Simulation summary

Formula & Case & Method & Remark & Stretched Cu-C bond length in the TS geometry (bond breaking) [angstrom] & Bader charge on the adsorbate in the transition state (net) [e] & E_ZPE(TS) − E_ZPE(IS) [eV] \\
\hline
reaction Cu(cyclo[CCH2CH2CHCHCH2CH2CH])(hfac)* → Cu(hfac)* + cyclo[CCH2CH2CHCHCH2CH2CH]* on Al-terminated θ-CuAl2(001) & hfac: hexafluoroacetylacetonate & rev-vdW-DF2 & the saddle has no imaginary mode on a rigid slab & 2.50 & -3.53 & -0.03 \\